First-principles data

r2SCAN+rVV10 predicts that Hg<sub>2</sub>GeSe<sub>4</sub> [I-4] has a bulk modulus of 39 GPa.

r2SCAN gives KAg3Zn2 [P6/mmm] a density of 6.62 g/cm³, an energy above competing phases of 40 meV/atom, a cohesive energy of 2.08 eV/atom and a states at Fermi level of 0.49 per eV per atom.